Calculated properties

* ScZr2Ni2 in C2/m: DFT (r2SCAN) crystal density 6.37 g/cm^3, ΔE vs. competing phases 43 meV per atom, E_coh per atom 5.30 eV atom⁻¹, N(EF) 0.77 per eV per atom